C₁₅H₁₇NO (space group P2₁, #4) by r²SCAN+rVV10 → closest C–H contact distance 1.08 angstrom, closest C–O contact distance 1.21 angstrom, dNN(C–C) 1.34 angstrom, closest C–N contact distance 1.38 angstrom
FrCm(SeO4)2 (space group P-3) by r2SCAN → closest Se–O contact distance 1.62 angstrom, Cm–O nearest-neighbor distance 2.33 angstrom, closest Fr–O contact distance 3.35 angstrom
C₂H₄O (space group P2₁/c, #14) by r²SCAN+rVV10 → closest C–H contact distance 1.09 angstrom, closest C–O contact distance 1.44 angstrom
KBiZnTe₃ (space group P2₁/m, #11) by r²SCAN+rVV10 → closest Zn–Te contact distance 2.63 angstrom, closest Bi–Te contact distance 2.98 angstrom, closest K–Te contact distance 3.54 angstrom
CuSeO3·2H2O (space group P212121) by r²SCAN+U → closest H–O contact distance 0.97 angstrom, closest Se–O contact distance 1.71 angstrom, closest Cu–O contact distance 1.96 angstrom
pentacopper silicide (space group Amm2, #38) by r2SCAN → closest Cu–Si contact distance 2.49 angstrom, dNN(Cu–Cu) 2.50 angstrom
C₁₅H₁₃N₃O₅SZn (space group P-1, #2) by r²SCAN+rVV10 → closest H–O contact distance 0.97 angstrom, closest H–C contact distance 1.08 angstrom, closest N–C contact distance 1.33 angstrom, closest O–S contact distance 1.45 angstrom, closest Zn–O contact distance 1.96 angstrom
VRh₆Pt (space group P4/mmm, #123) by r2SCAN → dNN(Rh–Rh) 2.63 angstrom, closest V–Rh contact distance 2.65 angstrom, closest Rh–Pt contact distance 2.70 angstrom
Ba₄NpHf₃O₁₂ (space group Im-3m, #229) by r2SCAN → closest Hf–O contact distance 2.05 angstrom, closest Np–O contact distance 2.20 angstrom, closest Ba–O contact distance 3.00 angstrom
Ho₂Cu(SO₄)₂(TeO₃)₂ (space group P-1, #2) by r²SCAN+U → closest S–O contact distance 1.46 angstrom, closest Te–O contact distance 1.88 angstrom, closest Cu–O contact distance 1.94 angstrom, closest Ho–O contact distance 2.25 angstrom
AcCrO₄F (space group C2/m, #12) by r2SCAN → closest Cr–O contact distance 1.61 angstrom, closest Ac–F contact distance 2.41 angstrom
LaAu2InGa (space group P4/nmm) by r2SCAN → closest Au–Ga contact distance 2.59 angstrom, closest Au–In contact distance 2.67 angstrom, closest La–Ga contact distance 3.42 angstrom